Simulation summary

[DFT-HSE06] InScAl2O6 [No. 14], ε_biax = -1% in the (001) plane: theoretical band gap = 3.6 eV
[HSEsol] cubic AlF3: theoretical band gap = 9.7 eV; vs observed: AlF3 (R-3c): band gap 11.0 eV (approximate value)
[DFT-PBE] Y3NiAlS7 [P63], spins alternating (0001) planes: theoretical band gap = 0.8 eV
[PBE+D3(BJ)] Mg2SiO4 [No. 164]: theoretical band gap = 4.8 eV; vs observed: Mg2SiO4 (forsterite, Pnma): band gap 7.8 eV
[PBE+D3(BJ)] Ge2SiP3, sheet, +3% biaxial strain in its plane: theoretical band gap = 1.4 eV
[HSE06@PBE] BaBiO2Br [No. 107], ε_[110] = -2%, uniaxial (remark: doubtful: the k-points may have missed a band edge, or a crossing of bands): theoretical band gap = 3.0 eV
[GW (G0W0 from PBEsol)] RbKH4N2 [No. 6]: theoretical band gap = 4.5 eV
[DFT-PBEsol] ZnSnO3 [No. 161]: theoretical band gap = 1.0 eV; vs observed: band gap 3.4 eV
[HSE06@PBE] Mo4S7Se [No. 156], P = 3 GPa: theoretical band gap = 0.9 eV
[DFT-PBE] LaFeO3 [No. 167]: theoretical band gap = 0.0 eV
[DFT-PBE] PdPt2Te3 [No. 36], ε_biax = -2% in the (001) plane: theoretical band gap = 0.0 eV
[HSE06@PBE] Zr3GeO8 [No. 121]: theoretical band gap = 6.0 eV